Calculations on a two-dimensional crystal of Hf₂TaS₅Se (No. 8) (2 layers thick) with LDA yield a density of states within about 0.2 eV of the Fermi energy of 0.301 states/eV per atom.

With PBE, we obtain for MnP-type zirconium monotelluride a density of states within about 0.2 eV of the Fermi energy of 0.438 states/eV per atom.

Calculations on TiTaRu2 (P4/mmm) with PBEsol yield a density of states within about 0.2 eV of the Fermi energy of 0.777 states/eV per atom and an avg. Fermi velocity v_F of 3.150 10⁵ m/s.

With r2SCAN, we obtain for the (010) surface of CuAl3 (C2/m) (5.6 Å film) a density of states within about 0.2 eV of the Fermi energy of 0.376 states/eV per atom.

Calculations on a (100) slab of theta-Al₂Cu (No. 140) (8.9 Å slab) with AM05 yield a density of states within about 0.2 eV of the Fermi energy of 0.398 states/eV per atom.

Calculations on a (010) slab of ordered Zr₀.₅Ti₀.₅Si₂ (No. 59) (3.6 Å slab) with r2SCAN (remark: doubtful) yield a density of states within about 0.2 eV of the Fermi energy of 0.376 states/eV per atom.

With r2SCAN, we obtain for the (100) surface of orthorhombic Cu2GeSe3 (Imm2) (7.9 Å film) a density of states within about 0.2 eV of the Fermi energy of 0.110 states/eV per atom.

With r2SCAN, we obtain for Nb₂CP MAX phase a density of states within about 0.2 eV of the Fermi energy of 0.314 states/eV per atom.